Simulation summary

Experiment gives GaSe (phase not stated) an ionisation energy of 5.4 eV. r2SCAN+rVV10 gives the (100) surface of GaSe (P42/ncm) an ionization energy of 5.4 eV. r2SCAN predicts that the TeO$_3$ (1 1 0) surface (#15) has an ionization energy of 6.6 eV.